DFT results

Task: estimate the DFT (PBEsol) result for a (010)-oriented surface of Au2O3 (Fdd2) (9.6 Å slab).
Answer: IP 6.56 eV